Benchmark for trigonal GeSb4Te7 (P-3m1)

Formation energy. In the lab it is -135.32 kJ/mol, or -0.11687 eV/atom (formation enthalpy, layered tetradymite-like, 298 K, silver-saturated, extrapolated from 455-505 K, EMF of galvanic cells). Calculations give -0.12 eV/atom with HSE06+D3.

Density. In the lab it is 6.503 g/cm³ (trigonal, calculated from lattice parameters). Calculations give 6.84 g/cm³ with HSE06+D3.